| Formula | Space group | Theory | Remark | net magnetization [μB/atom] |
|---|---|---|---|---|
| Lu4Be3O9 | Pnn2 | r2SCAN0 | - | 0.0 |
| WO3 (tungsten(VI) oxide) | P6 | hybrid DFT (HSE06) | - | 0.0 |
| Pb6S5 | C2/m | r2SCAN+rVV10 | - | 0.0 |
| YMg2 | I4/mmm | DFT (r2SCAN) | - | 0.0 |
| CaScAlSi2 | Pnma | DFT (r2SCAN) | - | 0.0 |
| Be2AsI | I-42d | r2SCAN+rVV10 | - | 0.0 |
| Mg4Pt2H | I-42m | DFT-PBEsol | - | 0.0 |
| GeTeO4 | P21/m | r2SCAN+rVV10 | - | 0.0 |
| Hf2Al4C5 | R-3m | r2SCAN+D4 | - | 0.0 |
| beta′-lithium nickel phosphate | - | r2SCAN+U | - | 0.0 |
| TlGdTi2O6 | Pmc21 | DFT (r2SCAN) | the magnetic order is undecided | 0.0 |
| Lu3Au3Bi4 | I-43d | r2SCAN+rVV10 | - | 0.0 |
| TlSe-type In0.5Ga0.5Te | - | r2SCAN+rVV10 | - | 0.0 |
| AgMgF5 | C2/c | DFT (r2SCAN) | - | 0.0 |
| Sc3B3N | P-3m1 | DFT (r2SCAN) | - | 0.0 |
| SmNiP | P63/mmc | DFT (r2SCAN) | 4f moments left out | 0.0 |
| PbMo4Re2Se8 | P-1 | r2SCAN+rVV10 | - | 0.0 |
| CaAlO(BO3) | Cccm | DFT (r2SCAN) | - | 0.0 |
| LiSrSb | Pnma | r2SCAN+rVV10 | - | 0.0 |
| HfNbO4 | Cmmm | r2SCAN+rVV10 | - | 0.0 |
| Be2Zn7As6 | P21 | DFT (r2SCAN) | - | 0.0 |
| BaAgTiNbO6 | F-43m | hybrid DFT (HSE06) | - | 0.0 |
| K8Pr6Se3S12 | P2 | r2SCAN+rVV10 | 4f moments left out | 0.0 |
| Rb3P6N11 | P4132 | DFT-PBEsol | - | 0.0 |
| Ti6B2C3O2 | R-3m | DFT (r2SCAN) | - | 0.0 |
| Zn2Te3O8 | C2/c | DFT (r2SCAN) | - | 0.0 |
| K8Ni3H12Br2 | Pm-3m | DFT (r2SCAN) | - | 0.0 |
| Zr5Bi3S | P63/mcm | DFT (r2SCAN) | - | 0.0 |
| BaMgPt2O6 | C2221 | DFT (r2SCAN) | - | 0.0 |
| Bi2Ta3V3S12 | Amm2 | hybrid DFT (HSE06) | the magnetic order is undecided | 0.0 |
| Cs4ZnGa2SnTe8 | Cc | DFT (r2SCAN) | - | 0.0 |
| YAlTeO6 | P-31c | DFT (r2SCAN) | - | 0.0 |